- hafnon (hafnium silicate), $\mathrm{V_{Si}}$ defect, charge -3, spin 1/2, about Cs symmetry, nucleus: O with 2 Hf at 2.05 to 2.13 Å and 1 O at 2.22 Å, with the most spin: r²SCAN on HSE06 geometries (remark: this charge is never the stable one) quadrupole coupling eQVzz/h of ¹⁷O -13.8 MHz, net spin on the atom (in its Voronoi cell) 0.832 electrons
- monoclinic hafnium oxide, $\mathrm{Cu_{Hf}}$ defect, charge -2, spin 1/2, about C1 symmetry, nucleus: O with 4 Hf at 2.12 to 2.25 Å, 4.4 Å from the atom with the most spin: r²SCAN on HSE06 geometries quadrupole coupling eQVzz/h of ¹⁷O -0.76 MHz, net spin on the atom (in its Voronoi cell) 0.007 electrons